Simulation summary

vacant O site with NH introduced, located close to where amorphous SiO<sub>2</sub> meets amorphous InGaZnO<sub>4</sub> in model 2, 0.5 Å into the a-InGaZnO<sub>4</sub> from interface 2; r2SCAN (remark: one site in one model; the defect moves or rebonds away from this site; a lower structure may be missing; the passivant doesn't stay bonded at the defect; not checked against measurements); binding energy (positive if bound) relative to a free NH radical (Fermi level at the VBM of amorphous InGaZnO4): 1.50 eV
V_O + NH complex near the a-Al<sub>2</sub>O<sub>3</sub>/a-InGaZnO<sub>4</sub> interface, 1.5 Å into the a-InGaZnO<sub>4</sub> from interface 1; HSE06 (remark: one site in one model; a nearby site is lower; a lower state of another sort isn't counted; a lower structure may be missing; not checked against measurements); binding energy (positive if bound) relative to a free NH radical (charge +2 before and after): 3.31 eV; binding energy (positive if bound) relative to a free NH radical (Fermi level at mid-gap of amorphous InGaZnO4): 3.31 eV; binding energy (positive if bound) relative to a free NH radical (Fermi level at the CBM of amorphous InGaZnO4): 4.50 eV
V_O + NH complex near the a-HfO<sub>2</sub>/a-In<sub>2</sub>O<sub>3</sub> interface, 6.5 Å into the a-In<sub>2</sub>O<sub>3</sub> from interface 1; HISS (remark: one site in one model; a lower structure may be missing; not checked against measurements); binding energy (positive if bound) relative to a free NH radical (Fermi level at the CBM of amorphous In2O3): 4.49 eV